We ran rev-vdW-DF2 on BiSb3S6 (Cm) (remark: doubtful: the cell and its end members may not have kept one structure) and found that its excess enthalpy over a mechanical mixture of C2/m Sb2S3 and C2/m Bi2S3 is 6.846 meV per atom.